[r2SCAN] CaPt2Si2 (P4/nmm, #129): average atomic basin volume of calcium from Bader analysis = 12.8 Å3, average atomic basin volume of platinum from Bader analysis = 24.6 Å3, average atomic basin volume of silicon from Bader analysis = 12.4 Å3
[r2SCAN+rVV10] Rb2NaCmBr6 (Fm-3m, #225): average atomic basin volume of rubidium from Bader analysis = 33.6 Å3, average atomic basin volume of sodium from Bader analysis = 8.6 Å3, average QTAIM atomic volume of Cm = 19.4 Å3, average atomic basin volume of bromine from Bader analysis = 43.2 Å3
[r2SCAN] Ba2LaSbO6 (R-3, #148): average atomic basin volume of barium from Bader analysis = 23.8 Å3, average atomic basin volume of lanthanum from Bader analysis = 17.5 Å3, average atomic basin volume of antimony from Bader analysis = 8.9 Å3, average atomic basin volume of oxygen from Bader analysis = 14.6 Å3
[r2SCAN] HfRh4Zn2Al (P4/mmm, #123): average atomic basin volume of hafnium from Bader analysis = 11.8 Å3, average atomic basin volume of rhodium from Bader analysis = 18.4 Å3, average atomic basin volume of zinc from Bader analysis = 11.0 Å3, average atomic basin volume of aluminum from Bader analysis = 5.8 Å3
[r2SCAN+U] Li4Fe3V3W2O16 (P1, #1): average atomic basin volume of lithium from Bader analysis = 3.1 Å3, average atomic basin volume of iron from Bader analysis = 8.9 Å3, average atomic basin volume of vanadium from Bader analysis = 7.9 Å3, average atomic basin volume of tungsten from Bader analysis = 8.8 Å3, average atomic basin volume of oxygen from Bader analysis = 13.4 Å3
[r2SCAN+rVV10] Na2PoCl6 (Pnnm, #58): average atomic basin volume of sodium from Bader analysis = 9.1 Å3, average atomic basin volume of polonium from Bader analysis = 18.5 Å3, average atomic basin volume of chlorine from Bader analysis = 34.3 Å3
[r2SCAN] HfTa2Mo (P4/mmm): average atomic basin volume of hafnium from Bader analysis = 16.7 Å3, average atomic basin volume of tantalum from Bader analysis = 19.3 Å3, average atomic basin volume of molybdenum from Bader analysis = 18.1 Å3
[r2SCAN+rVV10] Ba2Au (C2/m, #12): average atomic basin volume of barium from Bader analysis = 43.3 Å3, average atomic basin volume of gold from Bader analysis = 43.6 Å3
[r2SCAN] Ni3RhAl4 (P4/mmm): average atomic basin volume of nickel from Bader analysis = 17.7 Å3, average atomic basin volume of rhodium from Bader analysis = 21.4 Å3, average atomic basin volume of aluminum from Bader analysis = 5.6 Å3
[r2SCAN] Mg2Ag (P-62m): average atomic basin volume of magnesium from Bader analysis = 8.0 Å3, average atomic basin volume of silver from Bader analysis = 42.7 Å3
[r2SCAN+rVV10] C10H10CoN12O2 (P21/c, #14): average atomic basin volume of cobalt from Bader analysis = 9.4 Å3, average atomic basin volume of carbon from Bader analysis = 8.8 Å3, average atomic basin volume of oxygen from Bader analysis = 17.6 Å3, average atomic basin volume of nitrogen from Bader analysis = 13.5 Å3, average atomic basin volume of hydrogen from Bader analysis = 4.3 Å3
[r2SCAN] La2RhIr3 (R-3m): average atomic basin volume of lanthanum from Bader analysis = 18.8 Å3, average atomic basin volume of rhodium from Bader analysis = 17.4 Å3, average atomic basin volume of iridium from Bader analysis = 19.6 Å3
[r2SCAN] Y2Ni3AuGa4 (P-4m2, #115): average atomic basin volume of yttrium from Bader analysis = 15.5 Å3, average atomic basin volume of nickel from Bader analysis = 16.2 Å3, average atomic basin volume of gold from Bader analysis = 23.3 Å3, average atomic basin volume of gallium from Bader analysis = 16.2 Å3
[r2SCAN+rVV10] Tl2Pb3Br8 (C2/m): average atomic basin volume of thallium from Bader analysis = 33.6 Å3, average atomic basin volume of lead from Bader analysis = 25.3 Å3, average atomic basin volume of bromine from Bader analysis = 41.0 Å3
[r2SCAN+U] SrMoO3 (Ibam): average atomic basin volume of strontium from Bader analysis = 16.0 Å3, average atomic basin volume of molybdenum from Bader analysis = 10.2 Å3, average atomic basin volume of oxygen from Bader analysis = 12.7 Å3
[r2SCAN+rVV10] NbWSe4 (P-6m2, #187): average atomic basin volume of niobium from Bader analysis = 13.5 Å3, average atomic basin volume of tungsten from Bader analysis = 14.7 Å3, average atomic basin volume of selenium from Bader analysis = 25.2 Å3
[r2SCAN] monoclinic gadolinium tungstate: average atomic basin volume of gadolinium from Bader analysis = 14.2 Å3, average atomic basin volume of tungsten from Bader analysis = 10.0 Å3, average atomic basin volume of oxygen from Bader analysis = 14.6 Å3
[r2SCAN] A15 V3Ge (Pm-3n): average atomic basin volume of vanadium from Bader analysis = 11.7 Å3, average atomic basin volume of germanium from Bader analysis = 18.2 Å3
[r2SCAN+U+rVV10] RbAg2MnCl6 (P-1): average atomic basin volume of rubidium from Bader analysis = 28.2 Å3, average atomic basin volume of silver from Bader analysis = 17.8 Å3, average atomic basin volume of manganese from Bader analysis = 11.1 Å3, average atomic basin volume of chlorine from Bader analysis = 29.5 Å3
[r2SCAN] Sc3Zn2Ga4 (C2/m, #12): average atomic basin volume of scandium from Bader analysis = 12.0 Å3, average atomic basin volume of zinc from Bader analysis = 18.1 Å3, average atomic basin volume of gallium from Bader analysis = 20.9 Å3
[r2SCAN] VMoRh (P4/nmm): average atomic basin volume of vanadium from Bader analysis = 9.8 Å3, average atomic basin volume of molybdenum from Bader analysis = 16.1 Å3, average atomic basin volume of rhodium from Bader analysis = 17.2 Å3
[r2SCAN] Ca2CoH5 (I4mm, #107): average atomic basin volume of calcium from Bader analysis = 13.5 Å3, average atomic basin volume of cobalt from Bader analysis = 16.7 Å3, average atomic basin volume of hydrogen from Bader analysis = 8.4 Å3
[r2SCAN+rVV10] C32H24Br4N8O10Zn (P-1, #2): average atomic basin volume of zinc from Bader analysis = 9.0 Å3, average atomic basin volume of carbon from Bader analysis = 9.2 Å3, average atomic basin volume of oxygen from Bader analysis = 16.5 Å3, average atomic basin volume of nitrogen from Bader analysis = 14.1 Å3, average atomic basin volume of hydrogen from Bader analysis = 4.6 Å3, average atomic basin volume of bromine from Bader analysis = 33.5 Å3
[r2SCAN+rVV10] In3Te2Se (I4/mmm, #139): average atomic basin volume of indium from Bader analysis = 22.3 Å3, average atomic basin volume of tellurium from Bader analysis = 35.4 Å3, average atomic basin volume of selenium from Bader analysis = 30.8 Å3
[r2SCAN+rVV10] Cs2AgGdCl6 (Fm-3m, #225): average atomic basin volume of cesium from Bader analysis = 38.8 Å3, average atomic basin volume of silver from Bader analysis = 18.4 Å3, average atomic basin volume of gadolinium from Bader analysis = 15.8 Å3, average atomic basin volume of chlorine from Bader analysis = 32.1 Å3
[r2SCAN+rVV10] cesium magnesium iodide (P63/mmc, #194): average atomic basin volume of cesium from Bader analysis = 41.4 Å3, average atomic basin volume of magnesium from Bader analysis = 6.4 Å3, average atomic basin volume of iodine from Bader analysis = 50.8 Å3
[r2SCAN+rVV10] K2Te (Fm-3m): average atomic basin volume of potassium from Bader analysis = 25.6 Å3, average atomic basin volume of tellurium from Bader analysis = 71.6 Å3
[r2SCAN] Fe2Pt9Au (P4/mmm, #123): average atomic basin volume of iron from Bader analysis = 9.4 Å3, average atomic basin volume of platinum from Bader analysis = 16.2 Å3, average atomic basin volume of gold from Bader analysis = 15.8 Å3
[r2SCAN] Ca5Pd2Ga (I4/mcm, #140): average atomic basin volume of calcium from Bader analysis = 16.8 Å3, average atomic basin volume of palladium from Bader analysis = 37.1 Å3, average atomic basin volume of gallium from Bader analysis = 58.2 Å3
[r2SCAN+U] Fr2NaFeF6 (Fm-3m, #225): average atomic basin volume of francium from Bader analysis = 34.1 Å3, average atomic basin volume of sodium from Bader analysis = 9.3 Å3, average atomic basin volume of iron from Bader analysis = 7.3 Å3, average atomic basin volume of fluorine from Bader analysis = 15.0 Å3
[r2SCAN+U+rVV10] CsCuMn2Cl8 (P-3, #147): average atomic basin volume of cesium from Bader analysis = 35.3 Å3, average atomic basin volume of copper from Bader analysis = 9.6 Å3, average atomic basin volume of manganese from Bader analysis = 13.3 Å3, average atomic basin volume of chlorine from Bader analysis = 29.0 Å3
[r2SCAN] SrScPt2Al (I-4m2, #119): average atomic basin volume of strontium from Bader analysis = 18.5 Å3, average atomic basin volume of scandium from Bader analysis = 11.2 Å3, average atomic basin volume of platinum from Bader analysis = 33.6 Å3, average atomic basin volume of aluminum from Bader analysis = 9.9 Å3